Computed values

BEEF-vdW on rescaled rev-vdW-DF2 geometries gives Ta in place of one Ni atom 3.4 Å below the ferromagnetic Ni(100) surface (remark: the same calculation in rev-vdW-DF2 missed its lab check on pure metals) a reaction energy for substituting Ta for Ni, consuming solid Ta and forming ferromagnetic solid Ni of -0.89 eV and a solute segregation energy (zero at the corresponding site 5.2 Å deep, negative where this site is more stable) of 0.01 eV.
RPBE on rescaled r2SCAN geometries gives H bound to the Co vacancy in cobalt disilicide (Fm-3m, No. 225) (remark: not checked against measurements) a base-10 logarithm of the number of vacancies per host atom needed to bind half of the hydrogen atoms at 100 °C of -6.1, a base-10 logarithm of the number of vacancies per host atom needed to bind half of the hydrogen atoms at 400 °C of -3.7 and a base-10 logarithm of the number of vacancies per host atom needed to bind half of the hydrogen atoms at 800 °C of -2.6.
r2SCAN+rVV10 predicts that the band of the symmetric N-H stretch of weakly hydrogen-bonded NH2 bonded to Al (2 modes per cell) at the reacting site before the step N-H* + N-Hf(NH2)3* → (N)2Hf(NH2)2* + NH3 (earlier: HfCl4 binds at N-H and loses Cl as HCl, then NH3 replaces the grafted group's Cl with NH2, releasing HCl (three times)) on (10-10) surface of AlN with one NH2 group bonded to each outermost aluminum and one hydrogen atom to each outermost nitrogen (in-plane cell area of 0.9 nm²) (remark: not checked against measurements) has an IR intensity per cell from the dynamic dipole normal to the surface of 13 km/mol.
detailed balance with unit sticking on rev-vdW-DF2 gives SiCl3F adsorbed on Si-terminated HfSi(210) (axes b < c < a) (remark: this method missed its lab check on binding energies) a common logarithm of the desorption rate coefficient k_des in s⁻¹ at 200 °C of 10.5, a common logarithm of the desorption rate coefficient k_des in s⁻¹ at 300 °C of 11.4 and a common logarithm of the desorption rate coefficient k_des in s⁻¹ at 400 °C of 12.0.
HSE06 (relaxed in HSE06) predicts that N on O's site in amorphous In-Zn oxide (In:Zn = 5:1) (at an O site originally bonded to In at 2.04 Å, In at 2.07 Å, In at 2.11 Å, Fermi level at the conduction band minimum, against ½N2 and ½O2) (remark: a learned potential made the glass; not checked against measurements, and a related check on crystals missed; one site in one model; includes a lasting rearrangement of the glass) has a formation energy in charge state -1 of 4.76 eV.
PBEsol on HSE06 geometries gives Ga on P's site in zinc-blende GaP (F-43m) (charge 0, spin 1, about C3v symmetry, nucleus: P with 4 Ga at 2.36 Å, 7.72 Å from the atom with the most spin, mean of 6 alike) (remark: the ground state is unsure; the isotropic part lacks core polarization; in a test radical the isotropic part was over 25% off the all-electron value) a ³¹P isotropic hyperfine interaction a_iso of 8.61 MHz and a b(³¹P) (A∥ = a + 2b) of 4.23 MHz.
RPBE//rev-vdW-DF2 gives Al(C2H5)2F(a) → Al(C2H5)2(a) + F(a) on RuAl(110)-Al/Ru (remark: the top lies below the separated reactants or products) an activation barrier relative to the adsorbed reactant of 0.44 eV and an E_TS − E(gas-phase reactant) of -0.21 eV.
TASK gives a near-interface Ge dangling bond (back-bonds to 2 Ge, 1 O) with its Ge replaced by Sb, HfO2 on Ge(001) (interface 2 (lower Ge(001) face in contact with HfO2), 0.3 Å into the Ge) (remark: one site in one model; the same calculation in HSE06 missed its lab check) a (0/-1) charge transition level above the Ge VBM of 0.60 eV.
r2SCAN with a full core hole predicts that an O atom (neighbours Ga at 1.83 Å (which has 4 O), Ga at 1.87 Å (4 O), In at 2.36 Å (6 O)) in amorphous InGaZnO4 of low density (4.75 g/cm³) (defect-free, quenched sample 8, rearranged to a lower form, 1 eV broadening, energy scale calibrated to ZnO's measured peak) (remark: such values missed their lab check; a learned potential made the glass) has an O K-edge absorption onset at a cross section of 0.25 Mb of 531.78 eV, an intensity-weighted mean energy of the O K-edge absorption (528–548 eV) of 538.44 eV, a X-ray absorption peak energy E_p (O K edge, 1st of 2 peaks) of 533.9 eV and an energy of the 2nd of 2 maxima in the oxygen K-edge X-ray absorption spectrum of 540.4 eV.
r2SCAN+rVV10 gives silicon-doped Hf0.75Zr0.25O2, monoclinic P21/c polymorph, 3.12% cation-site doping (stress-free, Hf23Zr8SiO64 SQS supercell, one configuration) an average Born effective charge of Si of 4.33 e, an average Born effective charge of Hf of 5.13 e, an average Born effective charge of Zr of 5.23 e and an average Born effective charge of O of -2.57 e.
CCSD(T)//ωB97X-D3(BJ) gives the gas-phase dissociative electron attachment e⁻ + FeBr2(CO)2 → FeBr(CO)2 + Br⁻ (remark: not checked against measurements; a ground state's spin is unsure) a thermochemical onset at 0 K of -0.38 eV.
r²SCAN predicts that Au on Si's site next to S on Si's site in diamond cubic Si (Fd-3m) (net spin 2 μB at charge +1 and 1 μB at charge 0) (remark: the spin is unsure; such values missed their lab check) has an emission FWHM at 0 K for hole capture in charge state 0 of 0.11 eV.
HISS predicts that B on N's site in BN (F-43m) (net spin 1 μB at charge +1 and 2 μB at charge 0) (remark: the spin is unsure; a lower electronic state was found; such values missed their lab check) has an E(q = +1, R_eq of q = 0) − E(q = +1, R_eq of q = +1) of 1.02 eV, a Huang–Rhys factor on the q = +1 potential energy surface, starting from the q = 0 structure of 11, an effective phonon energy ħΩ in charge state +1, along the +1/0 configuration coordinate of 89 meV, an E(q = 0, R_eq of q = +1) − E(q = 0, R_eq of q = 0) of 1.52 eV, a Huang–Rhys factor on the q = 0 potential energy surface, starting from the q = +1 structure of 13 and an effective phonon energy ħΩ in charge state 0, along the +1/0 configuration coordinate of 117 meV.
HSE06 gives a Mo interstitial (Mo_i) in ζ-niobium pentoxide (remark: a lower state may be missing; less sure for a partly filled d or f shell; the host's gap is unsure; this method missed its lab check) a donor ionization energy (0/+) of 0.56 eV.
r2SCAN on HSE06 geometries predicts that B on Si's site next to interstitial Na in α-quartz SiO2 (P3221) (charge +1, spin 1/2, about C1 symmetry, nucleus: B with 3 O at 1.35 to 1.39 Å, part of the defect, 2.57 Å from the atom with the most spin) (remark: not fully relaxed; in a test radical the isotropic part was over 25% off the all-electron value) has an isotropic hyperfine parameter a for ¹¹B of -0.56 MHz and an A_dip(¹¹B) (A∥ = A_iso + 2A_dip) of 1.07 MHz.
HSE06 predicts that an O atom (bonded to 3 Zn at 1.97 to 2.06 Å and 1 In at 2.07 Å; 4.4 Å from the defect's centre; 2.8 Å into the amorphous InGaZn4O7 from the interface) at an O vacancy (charge +2; 0.6 Å into the amorphous InGaZn4O7 from the interface) in a stack of all-amorphous HfO2-on-InGaZn4O7 stack (remark: one small model of the interface; includes a wider rearrangement of the stack) has an IAO partial charge on O in the ground state of -1.20 e.